DFT results

Within WC, cubic perovskite BaNbO3 in Pm-3m is found to have a density of states within about 0.4 eV of the Fermi energy of 0.247 states/eV per atom.